compound & symmetry & functional & result \\
\hline
Tl$_{2}$SiTe$_{3}$ & P-1, triclinic & r2SCAN+rVV10 & V/N 34 Å³/atom \\
Ta$_{2}$Ca$_{4}$O$_{9}$ & P-3c1, trigonal & r²SCAN & EFG V$_{zz}$ (Ta) 11.0 ×10²¹ V/m²; quadrupole asymmetry parameter for tantalum 0.00; Ta quadrupolar coupling magnitude 846 MHz; highest pure quadrupole resonance frequency of tantalum 181 MHz \\
Fe$_{9}$HfMg$_{2}$ & R-3m, rhombohedral & r²SCAN & mean Bader charge on magnesium atoms 1.56 e; mean Bader charge on hafnium atoms 1.59 e; mean Bader charge on iron atoms -0.52 e \\
Au$_{6}$Sr$_{3}$Ge$_{2}$Si & P-3m1, trigonal & r²SCAN & formation energy per atom -0.5 eV/atom \\